compound & space group & system & method & remark & result \\
\hline
zinc-blende AlAs & F-43m & Ir substituting for Al, 1 in 27 & AM05 & doubtful & net spin moment of the cell 0.247 μB; largest spin moment on one atom 0.089 μB \\
Ba2CaMgN8 & C2 & - & LDA & doubtful: it includes the strain energy of another functional's geometry & energy of mixing from BaCaN4 and BaMgN4 in the C2 structure 32.30 meV/atom \\
Sr₂MgPd₃Ge₄ & C222 & Ba substituting for Sr, 1 out of 6 & HSE06 & - & substitution energy 0.2 eV \\
In₃Ga₅P₂As₆ & P1 & neutral Cu interstitial, supercell size: 32 atoms, reference: pure elements & PET-MAD-S 1.6 (machine-learned potential) & - & formation energy 1.2 eV \\